B3LYP gives the (010) face of La₂ScInO₆ (P2₁/c) (film thickness 11.7 Å) an E_vac − E_VBM of 6.74 eV. When MgO (Fm-3m) is measured, the ionisation energy is 6.7 eV (MIES). DFT-PBEsol gives the (0001) surface of h-MgO (P63/mmc) (12.7 Å film) an E_vac − E_VBM of 5.57 eV.